Ga3Al2P5 (space group R3m), (11-20) surface, 7.8 Å film / optB88-vdW / ionization potential 5.6 eV
InGaAl2N4 (space group P3m1), (11-20) surface, 6.5 Å film / HSE06@PBE / ionization potential 6.3 eV
Ga3Te2Se, nanosheet / DFT-PBEsol / ionization potential 5.1 eV
BiSbI6, nanosheet / WC / ionization potential 6.4 eV
orthorhombic TiZrPb2O6 (space group Amm2, orthorhombic), (010)-oriented surface, 16.0 Å film / DFT-PBEsol / ionization potential 5.5 eV
Si2COS (space group Cc), (010) surface, 12.3 Å film / DFT-PBEsol / ionization potential 6.1 eV
Sb2Te3 (space group R-3m), sheet, 2 layers / PBE+D3 / ionization potential 4.7 eV
orthorhombic BN (space group Fmm2, orthorhombic), nanosheet, 4 layers / rev-vdW-DF2 / ionization potential 5.9 eV
orthorhombic Ga2AlN3 (space group Imm2, orthorhombic), (100)-oriented surface, 4.7 Å film / HSE06@PBE / ionization potential 6.3 eV
Bi2SbAsSe3Te3, nanosheet / WC (remark: doubtful) / ionization potential 5.5 eV
orthorhombic Ta2O5 (space group Cmmm, orthorhombic), (010)-oriented surface, 6.6 Å film / DFT-PBE / ionization potential 5.6 eV
tetragonal CdMgO2 (space group P4/mmm, tetragonal), (110)-oriented surface, 9.2 Å film / DFT-PBE / ionization potential 4.3 eV